| compound | symmetry | system | functional | remark | result |
|---|---|---|---|---|---|
| ordered TiS<sub>0.2</sub>Se<sub>1.6</sub>Te<sub>0.2</sub> | P3m1, no. 156 | - | rev-vdW-DF2 | - | average volume per atom 21.7 Å³ per atom |
| rubidium tin chloride (Rb<sub>2</sub>SnCl<sub>4</sub>) | C2/m, no. 12 | - | HSE06 hybrid DFT | doubtful: it relaxed to a cell whose proportions differ from the given one's by over 8% | calculated VBM–CBM gap 3.56 eV |
| bismuth gallium nitride (BiGa<sub>3</sub>N<sub>4</sub>) | Pmm2, no. 25 | - | GFN1-xTB (tight binding) | - | average volume per atom 14.4 Å³ per atom |
| zirconium tungsten titanium carbide (Zr<sub>2</sub>WTi<sub>2</sub>C<sub>5</sub>) | R-3m, no. 166 | at 8 GPa | HSE12s | - | calculated VBM–CBM gap 0.00 eV |
| barium thallium niobium oxide (Ba<sub>2</sub>TlNbO<sub>6</sub>) | R-3, no. 148 | - | DFT (PBEsol) | - | E<sub>f</sub> -2.45 eV atom⁻¹ |
| GeSnSTe | R3m | - | HSE06 hybrid DFT | - | average volume per atom 26.4 Å³ per atom |
| Al<sub>4</sub>NP<sub>2</sub>Sb | Amm2, no. 38 | - | PET-OMat-S (machine-learned potential) | - | Debye temperature from elastic constants 416.9 K |
| barium niobium molybdenum oxide (Ba<sub>2</sub>NbMoO<sub>6</sub>) | Fm-3m, no. 225 | - | AM05 | not the ground state | N(E) within ~0.2 eV of E<sub>F</sub> 0.365 states/eV per atom; maximum atom-resolved spin moment 0.000 μ_B |
| intermetallic RuCo<sub>3</sub>Al<sub>4</sub> | P4/mmm, no. 123 | - | PET-OMat-S (machine-learned potential) | - | bulk modulus K 178 GPa |
| intermetallic CdHf<sub>2</sub>Mo | P4/mmm, no. 123 | - | PET-MAD-S 1.6 (machine-learned potential) | - | E<sub>f</sub> -0.12 eV atom⁻¹ |
| Sr<sub>2</sub>NiSeO<sub>6</sub> | I4/m, no. 87 | - | DFT (PBEsol) | not the ground state | average volume per atom 11.4 Å³ per atom |
| MnPt2Co3 | C2/m | +1.5% uniaxial strain along [010] | HSE06 hybrid DFT | doubtful: the cell isn't fully relaxed | N(E) within ~0.2 eV of E<sub>F</sub> 0.297 states/eV per atom; spin polarization near the Fermi level -33.21 %; maximum atom-resolved spin moment 4.169 μ_B; total energy per atom referenced to zero strain 4.748 meV/atom; stress along the uniaxial loading direction (positive for tension) -0.601 GPa |
| WRe<sub>2</sub>S<sub>4</sub>Se<sub>2</sub> | P-6m2, no. 187 | - | r2SCAN+D3(BJ) | doubtful | spin polarization near the Fermi level 46.78 %; maximum atom-resolved spin moment 0.594 μ_B |
| intermetallic Ca<sub>4</sub>ZnCu<sub>5</sub>In<sub>2</sub> | Amm2, no. 38 | - | DFT (PBEsol) | - | average volume per atom 19.0 Å³ per atom |
| ordered PbS<sub>0.5</sub>Te<sub>0.5</sub> | P4/mmm, no. 123 | - | HSE06 hybrid DFT | - | calculated minimum direct band gap 0.497 eV |
| HfSb | Fm-3m | - | PET-OMat-S (machine-learned potential) | - | E<sub>f</sub> -0.29 eV atom⁻¹ |